DFT results

FrCsAgScCl6 (F-43m) / DFT (PBEsol) (remark: doubtful) / CBM effective mass: 6.26 m_0
orthorhombic Al3 As1 P2 (No. 44) / DFT (PBEsol) (remark: doubtful) / CBM effective mass: 0.31 m_0
rhombohedral F3 Li2 Na1 O3 W1 (No. 146) / HSE06 hybrid DFT / CBM effective mass: 4.18 m_0
MgCd2ZnS4 (R3m) / WC / CBM effective mass: 0.16 m_0
InGaSSe (C2/m) / SCAN+rVV10 / CBM effective mass: 0.28 m_0
tetragonal Br5 Cs2 Mo1 O1 (No. 107) / N12-SX / CBM effective mass: 1.69 m_0
orthorhombic Li2GeO3 (lithium metagermanate) (No. 19) / DFT (PBEsol) / CBM effective mass: 0.50 m_0
tetragonal Al1 H5 Tl2 (No. 123) / DFT (PBEsol) / CBM effective mass: 0.23 m_0
rhombohedral Mg1 Pb3 Sn1 Te5 (No. 160) / DFT-LDA / CBM effective mass: 0.13 m_0
YSc3O8 (Cm) / DFT-LDA / CBM effective mass: 1.51 m_0
tetragonal Al1 K1 S2 (No. 122) / r2SCAN meta-GGA / CBM effective mass: 0.33 m_0
orthorhombic Cl1 I1 Rb2 (No. 38) / r2SCAN meta-GGA / CBM effective mass: 0.39 m_0
orthorhombic Mg1 S2 Se1 Zn2 (No. 44) / DFT (PBEsol) / CBM effective mass: 0.17 m_0
tetragonal Ba3 Lu2 S6 (No. 139) / r2SCAN meta-GGA / CBM effective mass: 0.91 m_0
trigonal La1 Li2 Na1 Sb2 (No. 164) / r2SCAN meta-GGA / CBM effective mass: 0.41 m_0
RbKAlF5 (Pmmm) / r2SCAN+D3(BJ) / CBM effective mass: 0.63 m_0
tetragonal Ag1 Cu3 S4 Tl4 (No. 121) / rVV10 (remark: doubtful) / CBM effective mass: 0.16 m_0
FrRbAg2Te2 (P-3m1) / r2SCAN meta-GGA / CBM effective mass: 0.10 m_0
rhombohedral MgSiF6 (magnesium hexafluorosilicate) (No. 148) / DFT (PBEsol) / CBM effective mass: 0.57 m_0
rhombohedral Cd1 Pb1 S1 Se1 (No. 160) / DFT-LDA / CBM effective mass: 0.52 m_0
tetragonal Cd1 Mg4 S5 (No. 119) / MN15-L / CBM effective mass: 0.31 m_0
orthorhombic BaY2O4 (barium yttrium oxide) (No. 63) / r2SCAN meta-GGA / CBM effective mass: 0.61 m_0
SrCaS2O8 (P-3m1) / LMBJ / CBM effective mass: 1.02 m_0
monoclinic Cu2 Ni1 O4 Zr1 (No. 10) / PBEsol+U (remark: doubtful) / CBM effective mass: 0.68 m_0